A (110) slab of TiSnO₄ (space group P4̄2₁m, No. 113) (slab: large) was studied in the study of adsorption in HSE06 (starting from r2SCAN's structures), where its adsorption energy E_ads of CO calculated with the HSE06 hybrid functional equals -0.44 eV.

Within r2SCAN+rVV10, a (101̄0) slab of AlZr₄N₃ (space group P6₃/mmc, No. 194) is found to have a WF of 3.16 eV.

Within r2SCAN+rVV10, MgPdIn (space group F4̄3m, No. 216) is found to have a volume per atom of 20.8 Å3/atom.

Hf2AgN (space group P63/mmc) was studied in r2SCAN meta-GGA, where its magnetic moment equals 0.00 μB per atom.

ScTaB4 (space group Immm) was studied in a learned potential, on slabs that it relaxed and DFT didn't, where its Wulff-averaged surface energy from slabs optimized by a machine learning interatomic potential without DFT relaxation equals 3.32 J/m2, its relative area of the predominant {hkl} family on the equilibrium crystal shape (ECS), from MLIP-optimized slabs without DFT reoptimization equals 51 %, its flatness of the Wulff polyhedron based on surface slabs relaxed only with a machine-learned force field equals 1.028, its elongation of the Wulff polyhedron based on surface slabs relaxed by a machine-learned force field instead of DFT equals 1.01 and its Wulff shape sphericity (MLIP-relaxed slabs, no DFT relaxation) equals 0.93.

Li₂BaAs (space group P4/nmm, No. 129) was studied in r2SCAN+rVV10, where its E_f equals -0.84 eV per atom.

Within HSE06 hybrid DFT, AgHg₂GaS₄ (space group I4̄2m, No. 121) is found to have a minimum swap energy ΔE_swap over pairs of unlike atoms of 0.24 eV.

Fe₅Al (space group C2/m, No. 12) was studied in r2SCAN meta-GGA, where its mass density equals 7.05 g/cm³, its signed distance to the hull of all other phases (positive above) equals 38 meV/atom, its cohesion energy equals 4.59 eV per atom and its DOS(E_F) equals 0.65 per eV per atom.

BaPd3Ag2 (space group P6/mmm) was studied in r2SCAN meta-GGA, where its shear elastic modulus equals 39 GPa and its elastic modulus (E) equals 103 GPa.

Within r2SCAN meta-GGA, a (101̄0) slab of Na₈Si₇O₁₈ (space group R3̄m, No. 166) is found to have a surface energy γ of 2.06 J/m2.

monoclinic SrBiO₃ was studied in r2SCAN meta-GGA, where its clamped-ion permittivity ε_∞ computed with the r2SCAN functional equals 6.43.

Within r2SCAN+rVV10, LiEr₃In₄ (space group P4/mmm, No. 123) is found to have a bulk modulus B of 61 GPa.

Within r2SCAN+rVV10, SrMgAg₂ (space group P6₃/mmc, No. 194) is found to have a mass density of 5.34 g/cm³, a signed distance to the hull of all other phases (positive above) of 24 meV/atom, a cohesion energy of 2.73 eV per atom and a DOS(E_F) of 0.46 per eV per atom.

Within r2SCAN+rVV10, Ba₂Ho(BO₃)₂Cl (space group P2₁/m, No. 11) is found to have an average electron effective mass of 1.06 m₀.

Within GGA-PBEsol, Hf₂TiN₃ (space group I4/mmm, No. 139) is found to have a shear elastic modulus of 169 GPa and an elastic modulus (E) of 423 GPa.

SmPd₂Si (space group Pnma, No. 62) was studied in r2SCAN meta-GGA, where its shear elastic modulus equals 46 GPa and its elastic modulus (E) equals 124 GPa.